Calculated properties

With r2SCAN+rVV10, we obtain for one Br atom on free-standing graphene with a single C vacancy whose 3 rim atoms are replaced by N (remark: bonds of the sheet break open; the atom probably desorbs more easily than it passes) a ΔZPE of the barrier for passing through the sheet, from the landing site of 0.02 eV.
With r2SCAN+rVV10, we obtain for one Si atom on free-standing pristine monolayer 1H-WSe2 (remark: bonds of the sheet break open; new bonds form within the sheet; a trap on the path costs more to leave; the atom probably desorbs more easily than it passes; assumes that the spin changes freely) a ΔZPE of the barrier for passing through the sheet, from the landing site of 0.03 eV.